First-principles data

DD-r²SCAN run on monoclinic HfO2 in P21/c, substitutional niobium on the hafnium site (Nb_Hf), spin-polarized, total moment 1 μB at charge state 0 and 2 μB at charge state -1 finished: mass-weighted lattice relaxation ΔQ between the 0 and -1 charge states = 1.49 amu^½ Å, maximum atomic displacement between charge states 0 and -1 = 0.11 angstrom
HSE06 on r²SCAN geometries run on amorphous In-Ga-Zn oxide (In:Ga:Zn = 10:1:1), O atom (bonded to 4 In; 3.80 Å from the defect) at interstitial H (charge +1; as a hydroxyl; nearest metals Zn at 2.2 Å, In at 2.5 Å, In at 2.6 Å, In at 2.7 Å and In at 2.9 Å) (remark: such values missed their lab check; a learned potential made the glass) finished: nuclear quadrupole coupling constant C_Q of ¹⁷O = 2.03 MHz
r²SCAN-D4//ωB97X-D3(BJ) run on electron-attachment-induced CO loss from gas-phase Mo(C4H6)(CO) giving Mo(C4H6)⁻, ligand: butadiene (remark: not checked against measurements; a ground state's spin is unsure) finished: thermodynamic threshold energy at 0 K = 1.63 eV
PBEsol run on coincidence interface of Si-terminated CoSi2(111) with N-terminated wurtzite AlN(000-1), domain-matched at 9:13 surface unit cells, 13.9° twist, AlN carrying strains of 0.7% and 0.7% (remark: the same calculation in r2SCAN missed its lab check; an idealized interface) finished: work of separation for a clean split at the interface, with no atoms transferred between the faces = 3.56 J m-2
a mean-field microkinetic model on r²SCAN+rVV10//rev-vdW-DF2 (worse than guessing on published processes) run on thermal ALD of Ir on Ir(111) from Ir(EtCp)(CO)2, then CH3CH2OH, doses: 10 Pa for 2 s then 100 Pa for 10 s, with 5 s purges (remark: this model missed its lab check; the precursor already loosens a ligand as it lands; the model has no sink for the precursor's carbon, so any that stays limits growth; no growth of Ir, with solid C favoured; that may be false, as this functional puts deposition too far uphill; may be a numerical spike) finished: net growth per cycle of iridium at a deposition temperature of 400 °C = 0.082 atoms/nm²
scalar-relativistic r²SCAN run on isolated neutral H–Rh atom pair, for the lowest-energy unrestricted determinant found finished: expectation value of S² at a separation of 0.6 Å = 2.00, expectation value of S² at a separation of 0.7 Å = 2.00, expectation value of S² at a separation of 0.8 Å = 2.00, expectation value of S² at a separation of 0.9 Å = 2.00, expectation value of S² at a separation of 1 Å = 2.00, expectation value of S² at a separation of 1.1 Å = 2.00
PBEsol (partly with r²SCAN force constants) + T-matrix and Boltzmann transport run on β-Si3N4, substitutional antimony on the silicon site (Sb_Si), charge state +1, free-carrier scattering neglected, defect concentration 1 × 10²⁰ cm⁻³, directionally averaged (remark: the same calculation in r2SCAN missed its lab check on dopants that give free carriers; the defect's scattering is probably a little low; may not be converged in the phonon mesh; this method makes the pure crystal's conductivity far too high) finished: κL (300 K, defect IFC perturbation only) = 106 W/m·K
HSE06 on r²SCAN geometries run on amorphous indium gallium zinc oxide with an atomic ratio of In:Ga:Zn = 1:1:4, O vacancy holding one H (charge 0; as H on metal; the missing O was bonded to 1 Ga and 2 Zn; nearest metals Ga at 1.8 Å, Zn at 1.9 Å, Zn at 2.1 Å, Zn at 3.2 Å and Zn at 3.2 Å) (remark: not checked against measurements; a learned potential made the glass; this form is never the stable one in HSE06) finished: rms width of the whole ESR spectrum from In, Ga and H hyperfine coupling = 79.1 mT, RMS field spread σB of the whole In, Ga and H EPR hyperfine pattern about its center of gravity (largest single-nucleus contribution excluded) = 8.2 mT, PR_spin (fraction of cell, ≈160 atoms) = 0.039
r2SCAN run on wurtzite Al0.67Sc0.33N with B on 12.5% of the cation sites, stress-free, one quasi-random Al26Sc16B6N48 cell, lowest unconstrained path found for polarization reversal in 48 formula units (remark: not checked against measurements) finished: transition-state energy for polarization switching, relative to the initial polar state = 63.0 meV per formula unit
vdW-DF2 run on acetone adsorbed on Ru(0001), with a quarter layer of O in hcp hollows (2×2), intact molecule, surface coverage 0.99 nm^-2 finished: d_min(O_ads-Ru_surf) = 2.21 angstrom
r²SCAN + transition-state theory with a kT/h prefactor run on host O atom near the interface of a-HfO2 on a-In2O3, 0.6 Å into the amorphous In2O3 from interface 1, total charge +1, reaction: O-H → H on another O, sought towards the channel's middle (remark: one path at one site in one model; not checked against measurements) finished: order of magnitude, log10(k/s⁻¹), of the forward rate with zero-point vibrational energy correction at 125 °C = 6.7, order of magnitude, log10(k/s⁻¹), of the forward rate with zero-point vibrational energy correction at 400 °C = 9.4, log10 of the ZPE-corrected reverse rate constant in s⁻¹ at 125 °C = 8.1, log10 of the ZPE-corrected reverse rate constant in s⁻¹ at 400 °C = 10.3
r²SCAN on r²SCAN+rVV10 geometries run on unpassivated silicon (100) in the p(2×2) tilted-dimer structure, C atom (bonded to O and S, and to Si of the surface) of intact adsorbed COS, adsorption density 0.85 nm⁻² (remark: partly dissociated, with a bond stretched by over 18%) finished: Bader atomic charge q(C) in the electronic ground state = 0.47 e
PBEsol run on Sr-substituted rocksalt MgO (1 Sr_Mg per 16-f.u. cell), stress-free, space group Im-3m, pseudocubic axes a ≤ b ≤ c (remark: not checked against measurements) finished: lattice parameter a = 4.290 angstrom, cell length b = 4.290 angstrom, cell length c = 4.290 angstrom, V per formula unit = 19.73 Å³
r²SCAN ΔSCF on r²SCAN+rVV10 geometries run on α-cristobalite SiO2(101) slab terminated by 2.4 Me3SiO and 2.4 OH groups per nm² of surface, O atom (in C2HF3O2; bonded to C, and to Si of the surface) of reacted CF3COOH (turned into C3H4F3O2 (with CH3 from the slab, on Si)), adsorption density 0.61 nm⁻² (remark: its lab check passed, but had no case like this; one of several forms of this termination; other products may be lower) finished: O 1s XPS peak position on a binding-energy scale zeroed at the adsorbate-free surface's vacuum level and calibrated with one measured line = 537.13 eV, XPS chemical shift of O 1s from the substrate component = -0.14 eV, initial-state O 1s chemical shift referenced to the substrate signal = -0.09 eV, O 1s XPS shift due to final-state effects, measured from the substrate's own peak = -0.05 eV
HSE06 run on zinc-blende Si0.5Ge0.5, substitutional palladium on the silicon site (Pd_Si), atomically ordered alloy, global-minimum geometry for each charge state q (remark: the same atoms are lower as another defect; the spin is unsure; not checked against measurements) finished: relaxation volume in charge state 0 = 0.4 Å³, minimum dE_f/dε over defect orientations for biaxial tensile strain in the (001) plane, charge state 0 = -81 meV/%, maximum dE_f/dε over defect orientations for biaxial tensile strain in the (001) plane, charge state 0 = 155 meV/%, strain derivative of the defect formation energy for uniaxial stress along [110] (tensile strain positive), charge state 0, minimum over defect orientations = -39 meV/%, strain derivative of the defect formation energy for uniaxial stress along [110] (tensile strain positive), charge state 0, maximum over defect orientations = 75 meV/%
DLPNO-CCSD(T)/CBS//B3LYP-D4 plus ωB97M-V/SMD solvation run on the aqueous reaction H2O2 + InCl2(PH2)(H2O) → H2O + InCl2(OPH2)(H2O), undissociated molecules at 1 mol/L in pure water, no explicit solvent (remark: checked against only a few measurements) finished: change in Gibbs energy on reaction at 25 °C = -294.8 kJ/mol
PBEsol on HSE06 geometries run on sinoite (Si2N2O), antisite nitrogen on the oxygen sublattice (N_O), charge +1, spin 1, about Cs symmetry, nucleus: Si with 1 O at 1.62 Å and 3 N at 1.71 to 1.74 Å, 4.17 Å from the atom with the most spin, mean of 2 alike (remark: HSE06, which gave the structure, may spread the hole too far) finished: atomic spin population (Voronoi partitioning) = 0.004 electrons
PBEsol run on AlN in P63mc, ordered alloy with Zn on 1 of 8 Al sites, WZ structure, P3m1 Al7ZnN8 cell, charge state q = 0, tension ∥ [0001], other σij = 0 finished: true tensile stress σ at ε = 15% = 39.4 GPa, true tensile stress σ at ε = 16.2% = 39.6 GPa, true tensile stress σ at ε = 17.5% = 39.4 GPa
HSE06-D3(BJ) on r²SCAN+rVV10 geometries run on bilayer of GaSe-type Ga2SSe (Se-Ga-Ga-S from the bottom) on H-MoTe2 midway between AbA BaaB and AbA CbbC stacking, stacking listed bottom to top, anions in uppercase, layers strained to a common in-plane lattice constant (remark: not checked against measurements) finished: ΔV (top vacuum − bottom vacuum) = -170.4 mV
r²SCAN-D4//ωB97X-D3(BJ) run on gas-phase DI channel e⁻ + WO(NH2)2 → 2e⁻ + W(NH2)2⁺ + O (remark: not checked against measurements) finished: thermodynamic threshold energy at 0 K = 14.48 eV
ωB97M-V//ωB97X-D3(BJ) run on gaseous ZrF4(C2H4), name: (ethylene)tetrafluorozirconium finished: cation total energy change from the neutral's equilibrium geometry to its own (a weakly bound complex of fragments) = -1.44 eV
harmonic transition-state theory on rev-vdW-DF2 run on reaction Mo(CH2CHCH2)Cp(CO)2* + O* → Mo(cyclo[CCHCHCHCH])(CH2CHCH2)(CO)2* + OH* on Mo(110) (remark: this method missed its lab check on barriers) finished: log10 of the forward rate constant in s⁻¹ at 200 °C, per site at unit coverages = -3.5, log10 of the forward rate constant in s⁻¹ at 300 °C, per site at unit coverages = -0.7, log10 of the forward rate constant in s⁻¹ at 400 °C, per site at unit coverages = 1.3, log10(k_rev/s⁻¹) at 300 °C, per site at unit coverages = 2.0
LAK on r²SCAN geometries run on amorphous InGaZnO4 of low density (5.24 g/cm³), Zn atom (bonded to 4 O at 1.89 to 2.02 Å), defect-free, quenched sample 4 (remark: such values missed their lab check; a learned potential made the glass; the sign means little, as η is near 1) finished: ⁶⁷Zn NQCC (C_Q) = 20.3 MHz
r²SCAN+rVV10 run on wurtzite GaN with Lu on 8.33% of the cation sites, (0001) film at -1% biaxial strain, one quasi-random Ga44Lu4N48 cell, uniform polarization reversal through the layered hexagonal structure (remark: this method missed its lab check; real films switch at far lower fields) finished: ideal coercive field from the steepest point of the switching energy profile, forward = 44.8 MV/cm, theoretical intrinsic coercivity from the steepest slope of the polarization-reversal path, backward = 44.9 MV/cm
transition-state theory on r²SCAN+rVV10 run on a-Al3O3N, reaction Al-O + H2O → Al-OH + H-O of one molecule with one Al-O bond, single bond of length 1.85 Å chosen for a low saddle-point energy, nearest neighbours 4 O and 1 N for the attacked Al and 3 Al for the leaving O, angles to the bond at the latter 132° and 139° (remark: not checked against measurements; a learned potential made the glass; other bonds change too; includes the molecule's move from another atom, where it may react more easily; rough, as the saddle's unstable mode wasn't resolved; a higher saddle may lie on the way; no tunnelling or back reaction) finished: log10 of the pre-exponential factor in s⁻¹ at 25 °C, including the zero-point contribution = 14.3, log10 of the pre-exponential factor in s⁻¹ at 400 °C, including the zero-point contribution = 13.4, log10 of the pre-exponential factor in s⁻¹ at 900 °C, including the zero-point contribution = 13.1
HSE06-D3(BJ)//r²SCAN+rVV10 run on pristine α-MoO3(010), ligand transfer O* + SOCl2 → O-SOCl* + Cl*, which hands Cl to a top Mo atom (originally bonded to 6 O), periodic surface cell, 1.29 nm² in area (remark: not checked against measurements; the ligand ends on another atom; the slab may be too thin) finished: lowest reaction energy found among the sites, separated reactants to product = 0.50 eV
r2SCAN run on interstitial O at the (10-12) twin boundary in WC-type TaN, one solute atom per 0.69 nm² (remark: not checked against measurements) finished: Δ(2γ_int) per solute atom in the Rice-Wang model, solute in the as-cleaved position (negative = embrittling) = -2.05 eV, change in ideal work of separation per area, solute remaining where cleavage leaves it = -0.48 J m-2, free surface segregation energy of an interstitial solute relative to bulk TaN, solute left in place on cleaving (< 0 when bound) = -5.36 eV
ωB97M-V//PBE0-D3(BJ) run on gaseous Mn(thd)2, thd: 2,2,6,6-tetramethyl-3,5-heptanedionato finished: energy of the quartet relative to the sextet = 95.5 kJ/mol
HSE06 on r²SCAN geometries run on amorphous In-Zn-O with In:Zn = 1:3, In atom (bonded to 5 O at 2.08 to 2.31 Å), non-defective cell, melt-quench realization 3 (remark: such values missed their lab check, which had only other elements; a learned potential made the glass) finished: ¹¹⁵In nuclear quadrupole coupling constant (C_Q) = 274 MHz
transition-state theory with Eckart tunneling on ωB97M-V//ωB97X-D3(BJ) run on homogeneous gas reaction in which RhCl(CO)2 and SiH(CH3)3 swap ligands to yield RhH(CO)2 and SiCl(CH3)3 (remark: not checked against measurements; overstated, as the saddle lies below the reactants) finished: log10 of the bimolecular rate constant in cm³/(molecule·s) at 100 °C (high-pressure limit) = -9.5, log10 of the bimolecular rate constant in cm³/(molecule·s) at 200 °C (high-pressure limit) = -9.8, log10 of the bimolecular rate constant in cm³/(molecule·s) at 300 °C (high-pressure limit) = -10.5, log10 of the bimolecular rate constant in cm³/(molecule·s) at 400 °C (high-pressure limit) = -11.1
r²SCAN+rVV10 run on single Ru adatom on a 1-ML pseudomorphic Cu overlayer on Co(0001) (remark: this method missed its lab check on metal adatoms; the added element's arrangement is assumed) finished: energy change on adsorbing an isolated atom on the surface (negative if bound) = -3.655 eV
LAK on r²SCAN geometries run on amorphous indium gallium zinc oxide with an atomic ratio of In:Ga:Zn = 1:3:6, Zn atom (neighbours O at 1.94, 1.95 and 1.96 Å; H at 1.75 Å; nearest metal Ga at 2.88 Å; 1.75 Å from the defect) at interstitial H (charge 0; as H on metal; nearest metals Zn at 1.7 Å, Zn at 1.7 Å, Ga at 2.8 Å, Zn at 2.8 Å and Zn at 3.1 Å) (remark: a learned potential made the glass; the structure isn't a minimum in HSE06; this form is never the stable one in HSE06) finished: l = 0 component of the spin population in the atom's PAW augmentation sphere = -0.006 electrons, p component of the local spin magnetization in the PAW sphere = 0.014 electrons, atomic d spin population ρd within the PAW radius = 0.046 electrons